Formula	Case	Theory	Remark	Result
amorphous indium gallium zinc oxide with an atomic ratio of In:Ga:Zn = 4:2:3	H atom (neighbours In at 1.82 Å (which has 5 O), In at 2.03 Å (5 O), Ga at 2.15 Å (4 O); nearest O at 2.24 and 2.32 Å) at interstitial H (charge -1; as H on metal; nearest metals In at 1.8 Å, In at 2.0 Å, Ga at 2.1 Å, In at 2.6 Å and In at 3.5 Å)	HSE06 on r2SCAN geometries	such values missed their lab check, which had only other elements; a learned potential made the glass; usually not the lowest form at this charge	²H quadrupole coupling C_Q (eQV_zz/h) 0.044 MHz; asymmetry ηQ of the quadrupole coupling tensor 0.60
4H-SiC	Mo in an interstitial position, M_tot = 2 μ_B at q = +2, M_tot = 1 μ_B at q = +1	HSE06 hybrid DFT	the spin is unsure; such energies were too low in their lab check	photon energy of vertical emission on electron capture at charge +2, if radiative 1.96 eV; E_opt (vertical), electron photoionization to the conduction band from charge +1 2.56 eV; photon energy of vertical emission on hole capture at charge +1, if radiative 0.58 eV; vertical valence-band-to-defect transition energy, initial charge +2 1.18 eV